r2SCAN+rVV10 gives the reaction OH* + CF3C2H4SH → C3H4F3S* + H2O on amorphous SiO2 with 4.1×10¹⁴ OH/cm² (1.45 nm² cell) (remark: this method missed its lab check on barriers; an unconfirmed saddle; one patch of a glass that a learned potential made; the slab has a lower form) an activation energy from the adsorbed state of 1.49 eV and an ETS relative to the separated reactants of 0.67 eV.

RPBE//r2SCAN+rVV10 predicts that the reaction Si-H* + MoO2Cl2 → Si-MoO2Cl* + HCl (ligand exchange on a hydrogen-ended surface) on Si(111):H with one H bonded to each outermost Si (1.15 nm² cell) (remark: not checked against measurements) has an activation barrier relative to the adsorbed state of 1.84 eV, an ETS relative to separated reactants of 2.06 eV, an Ea,rev (from adsorbed products) of 0.96 eV and an overall barrier height, largest energy difference between any state and a later, higher one, counting desorption of 2.06 eV.